DFT results

r2SCAN gives a Ga atom (bonded to 4 O at 1.80 to 1.88 Å) in a-InGaZnO$_4$ (cooling rate 270 K/ps) (pristine, quenched model 8) (remark: such values missed their lab check; a learned potential made the glass) a C_Q (e²qQ/h) of ⁷¹Ga of -16.3 MHz and an electric-field-gradient (EFG) asymmetry η of 0.71.
HSE06 on r²SCAN geometries gives a Ga atom (bonded to 5 O; 2.41 Å from the defect) at interstitial H (charge -1; as a hydroxyl; nearest metals Ga at 2.4 Å, Ga at 2.4 Å, Ga at 2.8 Å, Ga at 3.2 Å and Ga at 3.4 Å) in amorphous Ga$_2$O$_3$ (remark: such values missed their lab check; a learned potential made the glass; metals trap two of the electrons, and in HSE06 such forms are almost never as stable as charge +1; includes a lasting rearrangement of the glass) a C_Q (e²qQ/h) of ⁷¹Ga of 6.0 MHz.
LAK on r²SCAN geometries gives a Ga atom (with a share of the trapped electrons; neighbours O at 1.84, 1.90 and 1.92 Å; nearest metal In at 2.67 Å; 1.55 Å from the defect) at an O vacancy holding one H (charge -1; as H on metal; the missing O was bonded to 2 In and 1 Ga; nearest metals Ga at 1.6 Å, In at 1.9 Å, In at 2.3 Å, In at 3.2 Å and Zn at 3.3 Å) in amorphous 1:2:1 indium-gallium-zinc oxide (remark: such values missed their lab check; a learned potential made the glass; metals trap two of the electrons, and in HSE06 such forms are almost never as stable as charge +1) a C_Q (e²qQ/h) of ⁷¹Ga of 19.0 MHz and an electric-field-gradient (EFG) asymmetry η of 0.37.